{"compound": "La4O8Si", "space_group": "Pnma, no. 62", "method": "r²SCAN", "relative change in cell parameter a (%) for a relative volume change of 1%": 0.60, "per cent change in b-axis length for a unit-cell volume change of 1 per cent": 0.24, "percent expansion of the c axis for 1% volume expansion": 0.15}
{"compound": "pilsenite (Bi4Te3)", "space_group": "R-3m, no. 166", "method": "r²SCAN+rVV10", "relative change in cell parameter a (%) for a relative volume change of 1%": 0.20, "percent expansion of the c axis for 1% volume expansion": 0.61}
{"compound": "YAl3O6", "space_group": "C2/c", "method": "r²SCAN", "relative change in cell parameter a (%) for a relative volume change of 1%": 0.32, "per cent change in b-axis length for a unit-cell volume change of 1 per cent": 0.39, "percent expansion of the c axis for 1% volume expansion": 0.33}
{"compound": "Bi2Cu2O4Se2Y", "space_group": "I4/mmm, no. 139", "method": "r²SCAN+rVV10", "relative change in cell parameter a (%) for a relative volume change of 1%": 0.20, "percent expansion of the c axis for 1% volume expansion": 0.61}
{"compound": "CuIn2PS2", "space_group": "I-4m2", "method": "r²SCAN", "relative change in cell parameter a (%) for a relative volume change of 1%": 0.31, "percent expansion of the c axis for 1% volume expansion": 0.38}
{"compound": "TiRu3O8", "space_group": "Immm", "method": "r²SCAN", "relative change in cell parameter a (%) for a relative volume change of 1%": 0.30, "per cent change in b-axis length for a unit-cell volume change of 1 per cent": 0.37, "percent expansion of the c axis for 1% volume expansion": 0.33}
{"compound": "Cu3Ni", "space_group": "Cmmm, no. 65", "method": "r²SCAN", "relative change in cell parameter a (%) for a relative volume change of 1%": 0.34, "per cent change in b-axis length for a unit-cell volume change of 1 per cent": 0.31, "percent expansion of the c axis for 1% volume expansion": 0.34}
{"compound": "EuPdP", "space_group": "P63/mmc", "method": "r²SCAN", "relative change in cell parameter a (%) for a relative volume change of 1%": 0.20, "percent expansion of the c axis for 1% volume expansion": 0.60}